At the HSE06 hybrid DFT level, Ag4Zn7Al4GeTe16 [P-4] shows a calculated band gap with SOC of 0.96 eV, a ρ of 5.30 g/cm³ and a ΔE vs. competing phases of 32 meV per atom.

At the HSEsol level, Mg16TcSb7N24 [Pm] shows a calculated band gap with SOC of 1.27 eV, a ρ of 4.42 g/cm³ and a ΔE vs. competing phases of 46 meV per atom.

According to HSE06 hybrid DFT, KTaW6S14 [P-6] has a calculated band gap with SOC of 1.97 eV.

At the HSE06 hybrid DFT level, BeCrV5B7As2O32 [P2] shows a calculated band gap with SOC of 3.44 eV.

According to r2SCANh, Sr16PdSn7O30(O2) [Pm] has a calculated band gap with SOC of 3.13 eV, a ρ of 5.70 g/cm³ and a ΔE vs. competing phases of 57 meV per atom.

At the HSE06 hybrid DFT level, Lu7AgGe4O20 [P-1] shows a calculated band gap with SOC of 1.89 eV.

According to HSE06 hybrid DFT, Cs12Ag6BiTa5Te24 [F222] has a calculated band gap with SOC of 0.74 eV.

At the HSE06 hybrid DFT level, Hf15RuO32 [P1] shows a calculated band gap with SOC of 2.28 eV.